First-principles data

formula & space group & method & remark & formation energy from the elements [eV per atom] \\
\hline
Ga₅Al₃N₇As & P3m1, #156 & DFT (PBEsol) & - & -0.67 \\
CaSnPbTe₃ & Imm2, #44 & PET-OMAD-S (machine-learned potential) & - & -0.75 \\
half-Heusler MgCuSn & - & PET-OMat-S (machine-learned potential) & - & -0.19 \\
CdZn₄S₄Te & R3m, #160 & HSE06 hybrid DFT & - & -0.81 \\
NbMoPd & P4/nmm, #129 & vdW-DF3-opt2 & doubtful: it includes the strain energy of another functional's geometry & -0.20 \\
Rb₂KInBr₄ & P2/m, #10 & DFT-LDA & doubtful: it includes the strain energy of another functional's geometry & -1.66 \\
La₂Pt₃Si & Pmm2, #25 & N12 & - & -1.07 \\
CaIr2SiSn & I4mm & vdW-DF-cx & - & -0.67 \\
V₂PdCuS₄ & P3̄m1, #164 & DFT (PBEsol) & - & -0.79 \\
Zr3Mo & P4/nmm & MACE-MPA-0 (machine-learned potential) & - & 0.03 \\
Al₅NP₃Sb & Cm, #8 & SevenNet-l3i5 (machine-learned potential) & - & -0.51 \\
InAl₃As₂Sb₂ & R3m, #160 & r2SCAN meta-GGA & - & -0.37 \\
InYAl₄ & P3̄m1, #164 & r2SCAN meta-GGA & - & -0.23 \\
Ga₂BN₂P & Imm2, #44 & LAK & doubtful: it includes the strain energy of another functional's geometry & -0.49 \\
BaCaNi₂Si₂ & P4mm, #99 & MACE-MPA-0 (machine-learned potential) & - & -0.50 \\
Ba2PtO4 & Pbam & r2SCAN+rVV10 & doubtful: it includes the strain energy of another functional's geometry & -2.01 \\
TlSbTeO₆ & P312, #149 & r2SCAN meta-GGA & - & -1.23 \\
Cu₂TlAlTe₄ & I4̄2m, #121 & DFT-LDA & doubtful: it includes the strain energy of another functional's geometry & -0.17 \\
Lu₂Mn₃NiGa₄ & C222, #21 & MACE-MPA-0 (machine-learned potential) & not the ground state & -0.35 \\
Ti₃ZnN₂ & P6₃/mmc, #194 & r2SCAN+D3(BJ) & - & -1.46 \\
K₅H₄I & Immm, #71 & DFT-LDA & doubtful: it includes the strain energy of another functional's geometry & -0.52 \\
Sn₂GeSi₉ & P3m1, #156 & AM05 & - & 0.11 \\
HgSnBiAs & I212121 & PET-OMAD-S (machine-learned potential) & - & 0.09 \\
Cu₂Ni₃Sn₂ & R3̄m, #166 & r2SCAN meta-GGA & - & -0.01 \\